Calculated properties

1. Rb3AuI2 (I4/mmm), (100) surface, 10.2 Å film: hybrid DFT (HSE06) computed E$_{gap}$ 3.4 eV
2. Ca$_{2}$Pd$_{2}$Ag (Immm): HSE12s+SOC computed E$_{gap}$ 0.0 eV
3. Co2PtNi3 (Amm2): hybrid DFT (HSE06) computed E$_{gap}$ 0.0 eV
4. Zn4Al, (10-11) film, about 10 Å thick ({733} on the underlying cubic axes): BEEF-vdW computed E$_{gap}$ 0.0 eV
5. In5AlAs6 (P31m), (10-10) surface, 6.4 Å film: N12-SX computed E$_{gap}$ 1.6 eV
6. Y8FeGa2 (C2/m), (100) surface, 8.5 Å film: DFT-PBEsol computed E$_{gap}$ 0.0 eV
7. BaCu$_{8}$P$_{4}$(100) (P$\bar{1}$), 15.1 Å film: hybrid DFT (HSE06) computed E$_{gap}$ 0.0 eV
8. tetragonal Sr$_{2}$CoOsO$_{6}$: SOGGA computed E$_{gap}$ 0.0 eV
9. La$_{2}$Rh$_{2}$Zn(001) (C2/c), 7.7 Å film: r2SCAN+D3(BJ) computed E$_{gap}$ 0.0 eV
10. Heusler MnCo$_{2}$Si: WC computed E$_{gap}$ 0.0 eV [measured: band gap 0 eV (full-Heusler, metallic, no gap)]
11. Be2HgZnSe4 (Cm): hybrid DFT (HSE06) computed E$_{gap}$ 2.1 eV
12. RbAgO$_{2}$(100) (Cmcm), 11.6 Å film: HISS computed E$_{gap}$ 3.0 eV